Simulation summary

the gas-phase dissociative electron attachment e⁻ + TiClI → TiCl + I⁻ / ωB97M-V//ωB97X-D3(BJ) (remark: not checked against measurements) / reaction threshold energy from thermochemistry at 0 K 0.59 eV
elementary step cyclo[CH(O)CHCH<sub>2</sub>CHCHCH]* + O* -> cyclo[CCH(O)CHCH<sub>2</sub>CHCH]* + OH* on the Ir(211) surface / rev-vdW-DF2 / d<sub>TS</sub>(C-H), breaking bond 1.48 Å / H-O separation at the saddle point for the nascent bond 1.14 Å / magnitude of the imaginary frequency at the transition state in the rigid-slab approximation 1059 cm⁻¹ / transition-state net Bader charge of the adsorbate -1.07 e / ZPE correction to the forward barrier -0.16 eV
amorphous phase of In-Ga-Zn-O with 1:1:2 cation stoichiometry, O atom (bonded to 1 In and 3 Zn; 3.50 Å from the defect) at interstitial H (charge -1; as a hydroxyl; nearest metals Ga at 2.4 Å, In at 2.7 Å, In at 2.8 Å, Zn at 3.0 Å and In at 3.0 Å) / LAK on r2SCAN geometries (remark: such values missed their lab check; a learned potential made the glass; it may ionize in a larger cell; metals trap two of the electrons, and in HSE06 such forms are almost never as stable as charge +1; includes a lasting rearrangement of the glass) / C_Q (e²qQ/h) of ¹⁷O 1.38 MHz
the reaction Mo((CH3)3CN)2(N(CH3)2)2* → Mo(CH3C(CH2)(CH3)N)((CH3)3CN)(N(CH3)2)2* + H* on Si-terminated tetragonal MoSi2(112) / rev-vdW-DF2 (remark: this method missed its lab check) / activation energy from the adsorbed reactant 1.89 eV / E<sub>TS</sub> relative to the gas-phase reactant -1.19 eV
the reaction Ru(tmm)(CO)3* → Ru(CH2C(CH)CH2)(CO)3* + H* on Ru(0001) precovered with 1.9 tmm per nm², 1.59 nm² cell, tmm: trimethylenemethane / harmonic transition-state theory on RPBE//rev-vdW-DF2 (remark: may be too fast, as any rise to the separated fragments isn't counted) / log10 k<sub>f</sub>(200 °C) in s⁻¹ 9.3 / log10 k<sub>f</sub>(300 °C) in s⁻¹ 9.9 / log10 k<sub>f</sub>(400 °C) in s⁻¹ 10.4 / log₁₀ of the reaction probability per gas-surface collision at 300 °C, without blocking by the layer -6.9
isolated neutral La–W diatomic system, state: lowest found, energy reference: free atoms / scalar-relativistic r2SCAN (remark: not checked against measurements) / V(r = 0.9 Å) 491.8 eV / V(r = 1 Å) 306.4 eV
amorphous phase of In-Ga-Zn-O with 3:1:1 cation stoichiometry, In atom (bonded to 5 O at 2.06 to 2.35 Å), quenched structure 2, no defects / LAK on r2SCAN geometries (remark: such values missed their lab check, which had only other elements; a learned potential made the glass) / ¹¹⁵In C_Q -258 MHz
aqueous cleavage of the Ga-N bond of [Ga(OH)3-NH2]⁻ (a cluster model of GaN in an alkali) by H2O2 (keeping its O-O bond), 3 added explicit waters, c(etchant) = 1 mol/L, via initial addition of the new group to the metal / ωB97M-V/C-PCM//B3LYP-D4 (remark: this method missed its lab check; the metal has fewer neighbors than in many solids, so may react far more easily than its film; the metal may hold too few waters; ωB97M-V's barriers on metals are below measured ones) / Gibbs free energy of activation ΔG‡ at 25 °C for the greatest climb from the reactants or any previously reached minimum 35.1 kJ mol⁻¹ / log10(k<sub>Eyring</sub>/s⁻¹) per bond at 25 °C with 1 mol/L etchant 6.7
aqueous cleavage of the Si-Si bond of Si(OSiH3)(SiH3)2-SiH3 (a cluster model of silicon under its native oxide) by water, 3 additional explicit water molecules, pure water, associative pathway, not the lowest one found / r2SCAN-D4/SMD//B3LYP-D4 (remark: this method missed its lab check) / Gibbs free energy of activation ΔG‡ at 25 °C for the greatest climb from the reactants or any previously reached minimum 113.9 kJ mol⁻¹
aqueous [SnF<sub>2</sub>(H<sub>2</sub>O)<sub>4</sub>]²⁺ ion, singlet state, octahedral geometry / B3LYP-D4/C-PCM with no outer waters / highest harmonic vibrational frequency 3740 cm⁻¹
extra Ca atom in ordinary-density amorphous SiO<sub>2</sub> built by bond switching, in charge state +2, mean value across supercells / r²SCAN (remark: the glass is a bond-switching model) / Ca Bader charge, initial configuration of migration 1.71 e / M<sub>tot</sub> at the migration IS 0 μB / nearest-neighbour distance of Ca in the initial state of migration 2.37 Å / deformation energy of the glass, initial site of the hop 1.41 eV
a-InGaZnO<sub>4</sub> model prepared by cooling at 3 K/ps, Zn atom (bonded to 4 O; 2.41 Å from the defect) at interstitial H (charge +1; as a hydroxyl; nearest metals Zn at 2.4 Å, In at 2.6 Å, In at 2.7 Å, Zn at 2.9 Å and Zn at 3.0 Å) / HSE06 on r2SCAN geometries (remark: such values missed their lab check; a learned potential made the glass) / C_Q (e²qQ/h) of ⁶⁷Zn 14.9 MHz
CHCHC(ads) → CCHC(ads) + H(ads) on the Co(0001) surface / r2SCAN+rVV10//rev-vdW-DF2 (remark: not checked against measurements) / surface reaction energy ΔE, each adsorbate in its own cell 0.21 eV
bare W(110) surface, Mo(CO)6 adsorbed on a full inhibitor layer of hexanethiol (bound by HexSH → C6H13S* + ½ H2; 6.1 per nm²), supercell area 1.48 nm², p<sub>gas</sub> = 10 Pa / transition-state theory on rev-vdW-DF2//r2SCAN+rVV10 (remark: not checked against measurements; with estimated vibrations) / log10 of the fractional coverage of physisorbed or chemisorbed intact molecules in equilibrium with the gas at 250 °C, not counting reactions -11.5
amorphous Al<sub>2</sub>O<sub>3</sub> with 7.2 OH per 100 Å² of surface, MoCl5 adsorbed on a full inhibitor layer of CF3C2H4SH (bound by CF3C2H4SH + OH* → C3H4SF3* + H2O; 2.7 per nm²), supercell area of 1.11 nm² / optB88-vdW//r2SCAN+rVV10 (remark: not checked against measurements; one patch of a glass that a learned potential made; the slab has a lower form) / adsorption energy of the intact molecule, negative when bound -2.00 eV
gas-phase reaction HCOOH → H2O + CO / rev-vdW-DF2//PBE0-D3(BJ) (remark: not checked against measurements) / ΔH<sub>r</sub>(T = 298 K) 63.7 kJ mol⁻¹